Computed values

We ran HSE06 ΔSCF on r2SCAN+rVV10 geometries on a surface O atom (bonded to 2 Hf, and to Hf of the adsorbate; accepting an H bond from O; 0.4 Å below the adsorbate-free surface's top heavy atom) beside the adsorbed product of the step N-H* + Hf(NMe2)4 → N-Hf(NMe2)3* + HNMe2 on monoclinic HfO2(001) after amination, with bridge-bonded NH2 at 3.8 nm⁻² and bridge-bonded OH at 3.8 nm⁻² (adsorbed at an areal density of 0.95/nm²) (remark: its lab check passed, but had no case like this; the surface is metastable, as it has a lower form; the product may have lower forms) and found that its O 1s core-level binding energy (CLBE, from the surface's pre-adsorption vacuum level, aligned to one measured peak) is 534.57 eV and its ΔBE(O 1s) vs. the substrate peak is -0.13 eV.

We ran r2SCAN on r2SCAN+rVV10 geometries on the reaction Si-F + H2O → Si-OH + HF of one molecule with one Si-F bond in amorphous Si36F8O68 representing fluorosilicate glass (SiOF) with 7 at.% F (one typical 1.58 Å bond, first coordination shell of the target Si: 1 × F at 1.58 Å and 3 × O at 1.60, 1.62, 1.62 Å, leaving F 1-fold coordinated by Si) (remark: not checked against measurements; the glass is a bond-switching model) and found that its relative energy ΔE of the reactant complex (free gas + empty glass = 0) is -0.28 eV.

We ran LAK on r2SCAN geometries on an O atom (neighbours Zn at 1.92 Å (which has 4 O), Zn at 1.95 Å (4 O), In at 2.15 Å (6 O), Ga at 2.19 Å (5 O); 3.09 Å from the defect) at an O vacancy holding one H (charge +1; as H on metal; the missing O was bonded to 1 Ga and 2 Zn; nearest metals Ga at 1.9 Å, Zn at 2.0 Å, Zn at 2.8 Å, Zn at 3.0 Å and Zn at 3.3 Å) in amorphous In-Ga-Zn oxide (In:Ga:Zn = 2:1:1) (remark: such values missed their lab check; a learned potential made the glass) and found that its ¹⁷O quadrupole coupling C_Q (eQV_zz/h) is 1.92 MHz and its EFG asymmetry parameter η is 0.72.

We ran optB88-vdW//r2SCAN+rVV10 on the reaction [C2H5S]* + HfCl4 → Cl* + [C2H5S]HfCl3 at a full inhibitor layer of ethanethiol (bound by EtSH → C2H5S* + ½ H2; 6.1 per nm²) on clean Cu(111) (slab cell with a surface area of 1.48 nm²) (remark: not checked against measurements; the separated products may be too high) and found that its energy of the separated products relative to the separated reactants is 0.66 eV.

We ran harmonic transition-state theory on RPBE//rev-vdW-DF2 on the AlCl2* + CoCl2* → AlCl3* + CoCl* step on the (110) surface of CoAl with mixed Al/Co termination (remark: the program warned about an electronic state; only an estimate, as no saddle converged) and found that its 200 °C forward rate constant per site at unit coverages, log10(k/s⁻¹) is 13.0, its 300 °C forward rate constant per site at unit coverages, log10(k/s⁻¹) is 12.9, its 400 °C forward rate constant per site at unit coverages, log10(k/s⁻¹) is 12.9 and its log10 of the reverse rate constant in s⁻¹ at 300 °C, per site at unit coverages is 7.8.

When the etch step (*Ge)(*Si)SiCl2 + HCl(g) → (*Ge)SiCl3 + *SiH (HCl breaking the Si-Si back bond; once the site has reacted with 1 Cl2) on Si0.5Ge0.5(100)-(2×1), with one Cl on each dimer atom (1.22 nm² cell) is calculated with HSE06-D3(BJ)//r2SCAN+rVV10 with a CCSD(T) cluster correction (remark: r2SCAN+rVV10 missed its lab check on barriers; includes the strain of a crowded layer; one random arrangement of the alloy), the forward activation barrier starting from the adsorbed reactant is 1.93 eV, the TS energy relative to separated reactants is 1.76 eV, the reverse barrier is 2.86 eV and the overall barrier (largest rise from any state to a later one) is 1.93 eV.

When Ar trapped at a vacancy of Ti in TiN (Fm-3m) is calculated with r²SCAN (remark: not checked against measurements; the small cell strains the interstitial, raising its energy), the base-10 logarithm of the number of vacancies per host atom needed to bind half of the argon atoms at 100 °C is -87.8, the base-10 logarithm of the number of vacancies per host atom needed to bind half of the argon atoms at 400 °C is -48.1 and the base-10 logarithm of the number of vacancies per host atom needed to bind half of the argon atoms at 800 °C is -29.7.

We ran ωB97M-V//ωB97X-D3(BJ) on the gas-phase dissociation V(NEtMe)2⁻ → V(NEtMe) + NEtMe⁻ (remark: not checked against measurements) and found that its energy of dissociation at 0 K is 2.95 eV.

When Pd on the Al site (Pd_{Al}) in w-AlN (neutral defect with 3 unpaired electrons, concentration 1 × 10²⁰ cm⁻³) is calculated with PBEsol (partly with r2SCAN force constants) + T-matrix and Boltzmann transport (remark: the same calculation in r2SCAN missed its lab check; leaves out scattering by the defect's spin or reorientation), the mean phonon-defect scattering rate at 2 THz (mass perturbation only) is 1.6 ns⁻¹, the mean phonon-defect scattering rate at 3 THz (mass perturbation only) is 14 ns⁻¹, the mean phonon-defect scattering rate at 4 THz (mass perturbation only) is 120 ns⁻¹, the mean phonon-defect scattering rate at 6 THz (mass perturbation only) is 120 ns⁻¹, the mean phonon-defect scattering rate at 8 THz (mass perturbation only) is 65 ns⁻¹ and the mean phonon-defect scattering rate at 12 THz (mass perturbation only) is 62 ns⁻¹.

We ran r²SCAN on an O atom (bonded to 4 In at 2.09 to 2.39 Å) in non-crystalline InGaZnO4 formed by cooling at 3 kelvin per picosecond (quenched structure 3, no defects) (remark: such values missed their lab check; a learned potential made the glass) and found that its ¹⁷O quadrupole coupling C_Q (eQV_zz/h) is 2.43 MHz and its EFG asymmetry parameter η is 0.69.

We ran r2SCAN ΔSCF on r2SCAN+rVV10 geometries on a surface O atom (bonded to H and Si, and to Zr of the adsorbate; donating an H bond to O; 1.3 Å below the adsorbate-free surface's top heavy atom; one of 2 alike) beside intact adsorbed ZrCl4 on amorphous SiO2 surface at a coverage of 4.1 OH per nm² (adsorbed at an areal density of 0.69/nm²) (remark: its lab check passed, but had no case like this; one small patch, and a learned potential made the glass; the surface is metastable, as it has a lower form) and found that its O 1s core-level binding energy (CLBE, from the surface's pre-adsorption vacuum level, aligned to one measured peak) is 538.95 eV, its ΔBE(O 1s) vs. the substrate peak is 0.75 eV, its initial-state part of BE(O 1s) − BE(substrate O 1s) is 0.75 eV and its O 1s core-level shift from the substrate line (final-state part only) is 0.00 eV.

When a C atom (in C11H13Hf; bonded to 3 H and Hf) of reacted HfCp2Me2 (split into C11H13Hf (on O) and CH3 (on Ru)) on O-precovered Ru(0001) (0.25 ML, hcp sites, 2×2) (adsorbed at an areal density of 0.99/nm²) is calculated with RPBE ΔSCF on r2SCAN+rVV10 geometries (remark: its lab check passed, but had no case like this; other products may be lower), the C 1s BE (vs. EF, one-point calibration to experiment) is 282.70 eV.

When a surface Al atom (bonded to 6 Ru and 4 Al, and to Cl of the adsorbate; level with the adsorbate-free surface's top heavy atom; one of 2 alike) beside reacted SnCl4 (split into Cl2Sn (on Ru) and 2 × Cl (on Al and Ru)) on bare RuAl (110) substrate (adsorbed at an areal density of 1.00/nm²) is calculated with RPBE ΔSCF on r2SCAN+rVV10 geometries (remark: its lab check passed, but had no case like this; other products may be lower), the ΔBE(Al 2p3/2) vs. the substrate peak is 0.68 eV.

We ran rev-vdW-DF2 on r2SCAN+rVV10 geometries on the reaction P=O + H2O → P(OH)-OH of one molecule with one P=O bond in borophosphosilicate glass (Si28B6P4O75, B:P:Si = 3:2:14) (attack on P with 4 O ligands, at one double bond of length 1.45 Å selected for a low TS, its O attached to 1 P) (remark: the same calculation in r2SCAN+rVV10 missed its lab check on reaction energies; the glass is a bond-switching model) and found that its product-state energy with the free molecule plus empty glass as the zero of energy (negative = more stable) is 0.36 eV.

We ran r2SCAN+rVV10 on anatase TiO2 co-doped with 2 In and 1 W on Ti sites per 8 formula units (minimum-energy configuration among those examined, symmetry P1, at zero applied stress) (remark: not checked against measurements) and found that its mean Ti–X distance (X = bonded atom) is 1.950 Å, its CN_eff(Ti) is 5.7, its mean In–X distance (X = bonded atom) is 2.118 Å, its CN_eff(In) is 5.9, its mean W–X distance (X = bonded atom) is 1.901 Å and its CN_eff(W) is 5.8.

When CH3CO* + O* -> CH2CO* + OH* on Ir (111) is calculated with harmonic transition-state theory on optB88-vdW//rev-vdW-DF2 (remark: the same calculation in rev-vdW-DF2 missed its lab check on barriers; the barrier may be too low, as DFT didn't follow the whole path), the 200 °C forward rate constant per site at unit coverages, log10(k/s⁻¹) is -0.7, the 300 °C forward rate constant per site at unit coverages, log10(k/s⁻¹) is 1.5, the 400 °C forward rate constant per site at unit coverages, log10(k/s⁻¹) is 3.0 and the log10 of the reverse rate constant in s⁻¹ at 300 °C, per site at unit coverages is 7.3.

When gaseous ZnEt(SH) (name: ethyl(sulfanyl)zinc) is calculated with binary-encounter-Bethe (BEB) theory on Hartree-Fock orbitals with an ωB97M-V threshold (remark: not checked against measurements), the Maxwellian electron-impact ionization rate coefficient at Te = 2 eV is 4.2e-16 m³/s, the Maxwellian electron-impact ionization rate coefficient at Te = 3 eV is 3.2e-15 m³/s, the Maxwellian electron-impact ionization rate coefficient at Te = 5 eV is 1.9e-14 m³/s and the Maxwellian electron-impact ionization rate coefficient at Te = 10 eV is 9.2e-14 m³/s.

When one In atom on free-standing monolayer h-BN with a six-atom hole (one ring) whose 6 rim atoms each carry one H is calculated with r2SCAN+rVV10 (remark: this method missed its lab check), the adsorption energy at the most stable site, relative to the isolated atom (positive = bound) is 0.53 eV, the energy of the transition state for crossing the sheet, with the free atom as zero is 0.88 eV, the energy relative to bulk In at its deepest site is 2.11 eV, the transition-state energy of through-layer migration, bulk indium as reference is 3.53 eV, the energy of the lowest-energy site referenced to the adatom on the pristine sheet is -0.21 eV and the ΔETS for passing through the sheet (ref. adatom on pristine sheet) is 1.20 eV.

We ran HSE06 on L21 Cu2HfAl (r2SCAN lattice parameters and atomic positions) and found that its average carrier speed at the Fermi level is 9.40 ×10⁵ m/s.

We ran HSE06 on r2SCAN geometries on Sb on B's site at the intrinsic stacking fault on (111) in cubic BN (F-43m) (charge state 0) (remark: not checked against measurements) and found that its ΔE_seg (site adjacent to the fault plane, nearest position, negative = segregation favored) is -0.668 eV.

When one added water molecule (whole or as two hydroxyls) in amorphous In-Zn oxide (In:Zn = 1:3) (mean over sites beside voids, Fermi level at the conduction band minimum, against water vapour) is calculated with DD-PBE0 (remark: a learned potential made the glass; not checked against measurements, and a related check on crystals missed; without dispersion), the formation energy (charge 0, as two hydroxyls) is -0.79 eV.

When the reaction O-H* + GeCl4 → O-GeCl3* + HCl on a-Al2O3 with a surface OH coverage of 7.2 per nm² (slab cell with a surface area of 1.11 nm²) is calculated with HSE06-D3(BJ)//r2SCAN+rVV10 (remark: not checked against measurements; one patch of a glass that a learned potential made; the slab has a lower form), the reaction energy from the separated reactants to the adsorbed products is -0.86 eV, the energy of the separated products relative to the separated reactants is -0.43 eV and the by-product desorption energy is 0.43 eV.

We ran HSE06 on a Si dangling bond (backed by two Ge and one O) near the interface of HfO2/SiO2 on Si0.75Ge0.25(001) strained to Si (0.4 Å into the Si0.75Ge0.25 from interface 4, the lower (001) face of Si0.75Ge0.25 against SiO2) (remark: one site in one model; this method failed its lab check on Si and SiC) and found that its thermodynamic charge transition level ε(0/-1) referenced to the Si0.75Ge0.25 valence band maximum is 0.70 eV.

We ran r2SCAN+SOC on Zr3Au2Al (Fd-3m) (r2SCAN structure) and found that its average carrier speed at the Fermi level is 1.82 ×10⁵ m/s.